Computed values

gaseous Ni(OH)(iPr-amd), name: (N,N'-diisopropylacetamidinato)(hydroxo)nickel; PBE0-D3(BJ)//ωB97X-D3(BJ) (remark: not checked against measurements; a ground state's spin is unsure); adiabatic ionization potential 7.13 eV